Calculated properties

An atomically thin sheet of indium monotelluride was studied in DFT (r2SCAN), where its calculated E_g equals 1.91 eV. Within MACE-MPA-0 (machine-learned potential), PtCu2Al3 in P4/mmm is found to have a lowest Γ-point phonon frequency excluding acoustic modes (imaginary reported as negative) of 81.40 cm⁻¹. Within DFT-PBEsol, PtCuGa2 in P4/mmm is found to have a D(E) averaged from about 0.2 eV below to about 0.2 eV above E_F of 0.307 states/eV per atom and an average electron speed at the Fermi level of 7.935 10⁵ m/s. Fe7Pd in Cmmm was studied in DFT-PBEsol, where its D(E) averaged from about 0.2 eV below to about 0.2 eV above E_F equals 0.930 states/eV per atom, its electron spin polarization in an energy window around E_F equals 0.59 % and its largest local magnetic moment (spin contribution) equals 2.689 μB. VW3S2Se6 in Pm was studied in GFN1-xTB (tight binding) (remark: without LO-TO splitting), where its maximum zone-center phonon frequency (no LO-TO splitting) equals 419 cm⁻¹. YScAlN3 in Imm2 was studied in PET-OMat-S (machine-learned potential) (remark: without LO-TO splitting), where its maximum zone-center phonon frequency (no LO-TO splitting) equals 595 cm⁻¹. Within TPSS, Cd3SeTe2 in C222 (remark: doubtful: the gap is so narrow that the bands may be crossed or inverted) is found to have a calculated E_g of 0.05 eV. Ag3In3SnSb in Pm was studied in PET-OMAD-S (machine-learned potential), where its Voigt–Reuss–Hill shear modulus equals 11.73 GPa, its Hill Young's modulus E_H equals 32.99 GPa, its Hill-averaged Poisson ratio equals 0.406, its longitudinal acoustic velocity (polycrystalline average) equals 2.989 km/s, its polycrystalline shear wave velocity equals 1.191 km/s and its Debye characteristic temperature from elastic data equals 141.7 K. SnMgS2 in P4mm was studied in rev-vdW-DF2, where its volume per atom equals 24.4 Å³/atom. Within PET-OMat-S (machine-learned potential), bcc iron in Im-3m (+4.5% biaxial strain in the (111) plane, other dimensions held) is found to have an E_strain of 45.82 meV per atom and an average in-plane normal stress (+ tensile, − compressive) of 14.07 GPa. Zr3Si3N8 in R3 (-2.4% biaxial strain in the (0001) plane) was studied in DFT (r2SCAN), where its strain perpendicular to the (0001) plane equals 1.358 %. Within DFT (r2SCAN), VBGe2 in P3m1 is found to have a volume per atom of 15.2 Å³/atom.